First-principles data

With GGA-PBEsol, we obtain for randomly distributed substitutional Ti on Al sites in cubic AlRu (Pm-3m, cubic) (6.1 per 100 lattice sites, or 12% of the Al sites) a density of 8.14 g/cc and a relative volume difference from the pristine crystal with the same number of sites (uncertain by 0.5 percentage points or more) of 1.1 %.